GdAsO4 (I41/amd) was studied in PBEsol+U, where its net magnetic moment μ equals 1.2 Bohr magnetons per atom.
Within MS-PBEl, EuO2Rb (R-3m, #166) is found to have a net magnetic moment μ of 1.5 Bohr magnetons per atom.
MnRhZn2 (P4/mmm, #123) was studied in DFT-HSE06, where its net magnetic moment μ equals 1.1 Bohr magnetons per atom.
Within DFT-PBEsol, MoWCo8Pt2 (Pmn21) (2 + 2 superlattice) is found to have a net magnetic moment μ of 0.5 Bohr magnetons per atom.
CdCo2In2MgNi2 (P-4m2, #115) (periodic 1/1 multilayer) was studied in PBEsol+SOC, where its net magnetic moment μ equals 0.1 Bohr magnetons per atom.
AuFeY2 (P4/mmm, #123) was studied in r2SCAN+SOC (remark: doubtful), where its net magnetic moment μ equals 0.3 Bohr magnetons per atom.
CoHfRuSc (P4mm, #99) was studied in AM05, where its net magnetic moment μ equals 0.0 Bohr magnetons per atom.
Within DFT-r2SCAN, CoAgCu4 (C2/m) (2 + 2 superlattice) is found to have a net magnetic moment μ of 0.3 Bohr magnetons per atom.
Within DFT-PBEsol, IrNi4 (I4/m, #87) (remark: doubtful) is found to have a net magnetic moment μ of 0.3 Bohr magnetons per atom.
Ni2Pd3Au (Cmmm) was studied in GAM, where its net magnetic moment μ equals 0.4 Bohr magnetons per atom.
Within LAK, Fe3Ni (C2/m, #12) is found to have a net magnetic moment μ of 2.2 Bohr magnetons per atom.
Within DFT-PBEsol, MnCuCo4Sn2 (P4/mmm) (2 + 2 superlattice) is found to have a net magnetic moment μ of 0.7 Bohr magnetons per atom.